Crystal	Case	Functional	Remark	Result
an O vacancy with added F near the interface of HfO2/SiO2 on Si0.75Ge0.25(001) strained to Si	0.1 Å into the amorphous SiO2 from interface 1, the upper (001) face of Si0.75Ge0.25 against SiO2	DFT-HSE06	one site in one model; this method missed its lab check	transition level above valence band of Si0.75Ge0.25 (+1/-1) 0.52 eV
V_O near the interface of SiO2 on Si0.75Ge0.25(110), Si0.75Ge0.25 lattice-matched in plane to Si	site in the amorphous SiO2 film, 5.5 Å off interface 2, CN = 2 (Si)	DFT-r2SCAN	one site in one model; one charge is only metastable; not converged with the cell's size; the same calculation in HSE06 missed its lab check	transition level above valence band of Si0.75Ge0.25 (+2/+1) -0.87 eV; transition level above valence band of Si0.75Ge0.25 (+2/0) -1.43 eV